monoclinic strontium lead copper oxide Sr₃PbCu₂O₆ (space group C2, No. 5) by PBEsol (remark: doubtful: the cell and its end members may not have kept one structure) => energy of mixing from Sr2CuO3 and Pb2CuO3 in the Immm structure -11.34 meV/atom